DFT results

We ran optB88-vdW//rev-vdW-DF2 on *SiHCl3 → *SiCl3 + *H on t-MoSi2(112) (tetragonal phase, Si-terminated) (remark: the same calculation in rev-vdW-DF2 missed its lab check) and found that its activation barrier from the adsorbed reactant is 0.55 eV and its energy of the transition state relative to the gas-phase reactant is 0.05 eV. When SH adsorbed on silanol-terminated α-cristobalite SiO2(101), 4.9 single (non-geminal) silanols per nm² (intact molecule, surface coverage 0.61 nm^-2) is calculated with r²SCAN+rVV10, the shortest hydrogen bond (S-H···O, from the adsorbate's H to the acceptor) is 2.14 Å and the largest change in S-H bond length on adsorption is 0.008 Å. When a single Ru adatom on Ru(0001) with Ga in a quarter of its top layer is calculated with DFT-PBEsol (remark: functionals disagree on its spin; the added element's arrangement is assumed), the distance to the nearest Ru atom (at the easiest hop's saddle) is 2.24 Å, the height above the clean surface's outermost atom (at the easiest hop's saddle) is 1.49 Å, the Bader charge (at the easiest hop's saddle) is -0.13 e and the magnitude of its Hirshfeld spin moment (at the easiest hop's saddle) is 0.00 μB. We ran rev-vdW-DF2//r²SCAN+rVV10 on the etch step *OH + *OH → *O + H2O(g) (H2O forming from OH and a neighbouring OH; once the site has reacted with 2 HBr) on adsorbate-free (0001) surface of alpha-phase Al2O3 (periodic slab with a lateral area of 1.37 nm²) (remark: not checked against measurements; may include halogens' moves to other cations; other bonds change too; the initial surface may have a lower form) and found that its reaction energy (to the separated products, at the best site found) is 2.49 eV.